Task: estimate the DFT-PBEsol result for a (0001) slab of BaMn₃As₃ (P6₃/m, #176) (6.1 Å film).
Answer: ionization energy 3.88 eV

Task: estimate the DFT-HSE06 result for a (1 0 0) slab of ScCuOS (P4/nmm, #129) (14.4 Å film) (remark: doubtful: the cells may differ in a second way, such as a distortion that only some of them made, so their differences needn't come from the stated change).
Answer: calculated lowest direct band-gap energy E_dir 2.696 eV